Calculated properties

According to HSE06+SOC, holes in Ca₂HfO₄ (Pbam) has a highest power factor over relaxation time (300 K) of 12 ×10¹⁰ W/(m K² s), a highest power factor over relaxation time (600 K) of 22 ×10¹⁰ W/(m K² s) and a highest power factor over relaxation time (900 K) of 27 ×10¹⁰ W/(m K² s). According to r²SCAN+rVV10 and r²SCAN, SrGe₃Se₄ (Pm) (remark: signs depend on the cell's orientation) has a piezoelectric strain coefficient (d11) of 1.1 pC/N, a piezoelectric strain coefficient (d12) of -0.7 pC/N, a piezoelectric strain coefficient (d13) of -8.2 pC/N, a piezoelectric strain coefficient (d15) of 3.8 pC/N, a piezoelectric strain coefficient (d24) of 0.7 pC/N and a piezoelectric strain coefficient (d26) of -3.4 pC/N.